{"formula": "La4Y2O9", "sg": "R3, rhombohedral", "xc": "MACE-MPA-0 (machine-learned potential)", "remark": "without LO-TO splitting", "maximum zone-center phonon frequency (no LO-TO splitting) [cm-1]": 505}
{"formula": "CaZrO3", "sg": "P3m1, trigonal", "case": "biaxial ε_∥ = +1%, (0001) plane", "xc": "rigid-ion Morse (force field)", "remark": "without LO-TO splitting", "maximum zone-center phonon frequency (no LO-TO splitting) [cm-1]": 720}